DFT results

1. CW (No. 187), WC-type structure, in uniaxial strain normal to (0001), lateral lattice held: r2SCAN distance between the W-C neighbours that the load stretches most (at 0% tensile strain) 2.199 Å, distance between the W-C neighbours that the load stretches most (at 1.2% tensile strain) 2.210 Å, distance between the W-C neighbours that the load stretches most (at 3% tensile strain) 2.227 Å, distance between the W-C neighbours that the load stretches most (at 6% tensile strain) 2.255 Å, distance between the W-C neighbours that the load stretches most (at 9% tensile strain) 2.284 Å, distance between the W-C neighbours that the load stretches most (at 12% tensile strain) 2.313 Å